First-principles data

ordered Mg0.5Zn1.5Rh (No. 11) was studied in r²SCAN, where its C11 equals 216 GPa, its C12 equals 125 GPa, its C13 equals 79.7 GPa, its C22 equals 189 GPa, its C23 equals 96.2 GPa and its C33 equals 226 GPa.

Within r²SCAN, VBeLa3S7 (No. 173) is found to have a Pugh's ratio B/G of 2.01, a longitudinal sound velocity of 4.78 km/s, a transverse sound velocity of 2.62 km/s, an average sound speed v_avg of 2.92 km/s, a Debye characteristic temperature of 308 K and a κ_ph,min of 0.70 W/(m K).